{"formula": "VBr2 + Br⁺ + 2e⁻ channel in the electron ionization of gas-phase VBr3", "xc": "r²SCAN-D4//ωB97X-D3(BJ)", "remark": "not checked against measurements", "thermodynamic energy threshold E_thr at 0 K [eV]": 14.96}
{"formula": "scission of surface-bound CH3C(CH3)NC(CH3)N into surface-bound CH3C(CH3)N and CH3CN on the Co/Si termination of CoSi(100)", "xc": "harmonic transition-state theory on RPBE//rev-vdW-DF2", "log10 k_fwd (s⁻¹) at 200 °C": 4.8, "log10 k_fwd (s⁻¹) at 300 °C": 6.2, "log10 k_fwd (s⁻¹) at 400 °C": 7.2, "log10 of the reverse reaction rate per site in s⁻¹ at unit coverages and 300 °C": -0.7}